* exchange reaction IrCl₃(g) + BH₃(g) → IrHCl₂(g) + BH₂Cl(g): CCSD(T)//ωB97X-D3(BJ) (remark: not checked against measurements; a large T1 diagnostic; strong spin-orbit coupling is left out) enthalpy change of the reaction at 298 K -120.7 kJ/mol
* gas-phase reaction AlH2(dmap) → AlH2 + dmap, dmap: 1-dimethylamino-2-propoxide: ωB97M-V//PBE0-D3(BJ) (remark: not checked against measurements) reaction enthalpy Δ_rH at T = 298 K 584.6 kJ/mol
* gas-phase reaction SH2 → S + H2: r2SCAN-D4//PBE0-D3(BJ) (remark: not checked against measurements) reaction enthalpy ΔH_r at T = 298 K 303.3 kJ/mol
* gas-phase reaction Al(N(CH3)2)Cl2 → Al(N(CH3)2)Cl + Cl: ωB97M-V//PBE0-D3(BJ) (remark: not checked against measurements) reaction enthalpy Δ_rH at T = 298 K 505.8 kJ/mol
* gas-phase reaction NbBr5 → NbBr4 + Br: PBE0-D3(BJ) (remark: not checked against measurements) reaction enthalpy Δ_rH at T = 298 K 210.6 kJ/mol, entropy change of the reaction at 298 K and 1 bar 145 J/(mol K)
* gas-phase reaction WO2 → WO + O: ωB97M(2)//PBE0-D3(BJ) (remark: not checked against measurements; spin-orbit coupling is treated only roughly; a ground state's spin is unsure) reaction enthalpy Δ_rH at T = 298 K 666.6 kJ/mol
* gas-phase reaction TiHF3 → TiF2 + HF: r2SCAN-D4//PBE0-D3(BJ) (remark: not checked against measurements) reaction enthalpy ΔH_r at T = 298 K 318.8 kJ/mol
* gas-phase reaction SiH2(CH3)2 → SiH(CH3)2 + H: r2SCAN-D4//PBE0-D3(BJ) (remark: not checked against measurements) reaction enthalpy Δ_rH at T = 298 K 372.7 kJ/mol
* gas-phase reaction Nb(CH₃)₃Cl₂ + HCl → Nb(CH₃)₂Cl₃ + CH₄: ωB97M-V//ωB97X-D3(BJ) (remark: this method missed its lab check on transition metals' reaction enthalpies) enthalpy change of the reaction at 298 K -148.2 kJ/mol, ΔG_rxn (100 °C, 1 bar) -145.4 kJ/mol, ΔG_rxn (200 °C, 1 bar) -145.0 kJ/mol, ΔG_rxn (300 °C, 1 bar) -144.6 kJ/mol, ΔG_rxn (400 °C, 1 bar) -144.0 kJ/mol
* gas-phase reaction Zr(CH3)2Cp2 → Zr(CH2)Cp2 + CH4: rev-vdW-DF2//PBE0-D3(BJ) (remark: not checked against measurements) reaction enthalpy Δ_rH at T = 298 K 137.4 kJ/mol
* gas-phase reaction BiH2(OEt) → BiH + EtOH: PBE0-D3(BJ) (remark: not checked against measurements; spin-orbit coupling is treated only roughly) reaction enthalpy ΔH_r at T = 298 K 3.4 kJ/mol, ΔrS(298 K, 1 bar) 138 J/(mol K)
* gas-phase reaction cyclo[CHCHCHCHCHCHCHCH] → cyclo[CCHCHCHCHCHCHCH] + H: ωB97M-V//PBE0-D3(BJ) reaction enthalpy Δ_rH at T = 298 K 406.4 kJ/mol
* gas-phase reaction CH2CCCCH2 → CH2CCCCH + H: PBE0-D3(BJ) reaction enthalpy Δ_rH at T = 298 K 335.0 kJ/mol, entropy change of the reaction at 298 K and 1 bar 125 J/(mol K)
* gas-phase abstraction Ru(C6H6)(chd) + NH2 → Ru(cyclo[CH2CHCHCHCHCH])(C6H6) + NH3, chd: 1,3-cyclohexadiene: PW6B95-D3(BJ)//ωB97X-D3(BJ) (remark: the same calculation in ωB97M-V missed its lab check on transition metals' reaction enthalpies) enthalpy change of the reaction at 298 K -97.6 kJ/mol
* the gas-phase reaction Ir(thd)(cod) + H2 → IrH(cod) + Hthd, cod: 1,5-cyclooctadiene, thd: 2,2,6,6-tetramethyl-3,5-heptanedionato: r2SCAN-D4//PBE0-D3(BJ) (remark: not checked against measurements) reaction enthalpy ΔH_r at T = 298 K 194.2 kJ/mol
* gas-phase reaction Al(N(CH3)2)2(iPr-amd) → Al(N(CH3)2)2 + iPr-amd, iPr-amd: N,N'-diisopropylacetamidinate: RPBE//PBE0-D3(BJ) (remark: not checked against measurements) reaction enthalpy Δ_rH at T = 298 K 394.3 kJ/mol
* gas-phase reaction H2O + Si(CH3)(OSiH3)3 → CH4 + Si(OH)(OSiH3)3, second reactant: a molecular model of a methyl; surface modeled: a low-k organosilicate: CCSD(T)//ωB97X-D3(BJ) (remark: not checked against measurements) enthalpy change of the reaction at 298 K -108.9 kJ/mol
* gas-phase reaction HCl → Cl + H: r2SCAN+rVV10//PBE0-D3(BJ) (remark: not checked against measurements) reaction enthalpy Δ_rH at T = 298 K 426.5 kJ/mol
* gas-phase oxidative addition Ir(MeCp) + H2 → IrH2(MeCp): PW6B95-D3(BJ)//ωB97X-D3(BJ) (remark: the same calculation in ωB97M-V missed its lab check on transition metals' reaction enthalpies; strong spin-orbit coupling is left out) enthalpy change of the reaction at 298 K -257.8 kJ/mol
* gas-phase reaction NbF₅ + H₂O₂ → Nb(OOH)F₄ + HF: r2SCAN-D4//ωB97X-D3(BJ) (remark: the same calculation in ωB97M-V missed its lab check on transition metals' reaction enthalpies) enthalpy change of the reaction at 298 K 3.7 kJ/mol
* the gas-phase reaction Ru(C2H5)Cp(CO)2 + SiH(NH2)3 → RuHCp(CO)2 + Si(NH2)3(CH2CH3), second reactant: a molecular model of a hydride on nitride; surface modeled: silicon nitride: ωB97M-V//ωB97X-D3(BJ) (remark: not checked against measurements) enthalpy change of the reaction at 298 K -71.4 kJ/mol, ΔG_rxn (100 °C, 1 bar) -74.9 kJ/mol, ΔG_rxn (200 °C, 1 bar) -75.9 kJ/mol, ΔG_rxn (300 °C, 1 bar) -76.9 kJ/mol, ΔG_rxn (400 °C, 1 bar) -77.9 kJ/mol
* silyl-transfer reaction TaCl₅ + SiHCl₃ → Ta(SiCl₃)Cl₄ + HCl in the gas phase: PW6B95-D3(BJ)//ωB97X-D3(BJ) (remark: not checked against measurements) enthalpy change of the reaction at 298 K 111.3 kJ/mol
* the gas-phase reaction CH3CH2CH2N(CH3)CH3 → HN(CH3)2 + CH3CHCH2: CCSD(T)//PBE0-D3(BJ) (remark: not checked against measurements) reaction enthalpy Δ_rH at T = 298 K 74.8 kJ/mol
* gas-phase reaction Zr(OiPr)4 + HF → ZrF(OiPr)3 + iPrOH: r2SCAN-D4//PBE0-D3(BJ) (remark: not checked against measurements) reaction enthalpy ΔH_r at T = 298 K -51.2 kJ/mol
* gas-phase reaction InH2(nPr) → InH3 + propene: CCSD(T)//PBE0-D3(BJ) (remark: not checked against measurements) reaction enthalpy ΔH_r at T = 298 K 91.3 kJ/mol
* the gas-phase reaction Al(Me-amd)(CH3)2 → Al(CH3NC(CH3)NCH2)(CH3)2 + H, Me-amd: N,N'-dimethylacetamidinate: ωB97M(2)//PBE0-D3(BJ) (remark: not checked against measurements) reaction enthalpy Δ_rH at T = 298 K 369.0 kJ/mol
* gas-phase reaction ZrCp2(OtBu)2 → ZrCp2(OH)(OtBu) + Me2C=CH2: PBE0-D3(BJ) (remark: not checked against measurements) reaction enthalpy ΔH_r at T = 298 K 78.3 kJ/mol, ΔrS(298 K, 1 bar) 187 J/(mol K)
* the gas-phase reaction AlH2(SH) → AlH + H2S: CCSD(T)//PBE0-D3(BJ) (remark: not checked against measurements) reaction enthalpy ΔH_r at T = 298 K 224.8 kJ/mol
* gas-phase reaction Al(Me-amd)(C2H5)2 → Al(Me-amd)(C2H5)(CH2) + CH3, Me-amd: N,N'-dimethylacetamidinate: CCSD(T)//PBE0-D3(BJ) (remark: not checked against measurements) reaction enthalpy Δ_rH at T = 298 K 343.2 kJ/mol
* gas-phase reaction B(NEtMe)3 → B(NHMe)(NEtMe)2 + C2H4: r2SCAN-D4//PBE0-D3(BJ) (remark: not checked against measurements) reaction enthalpy ΔH_r at T = 298 K 80.4 kJ/mol
* gas-phase reaction PH2(tBu) → P(tBu) + H2: PBE0-D3(BJ) (remark: not checked against measurements) reaction enthalpy ΔH_r at T = 298 K 224.1 kJ/mol, ΔrS(298 K, 1 bar) 121 J/(mol K)
* gas-phase oxidative addition of NH₃ to RhCl(CO)₂ to form RhH(NH₂)Cl(CO)₂: CCSD(T)//ωB97X-D3(BJ) (remark: the same calculation in ωB97M-V missed its lab check on transition metals' reaction enthalpies) enthalpy change of the reaction at 298 K 25.5 kJ/mol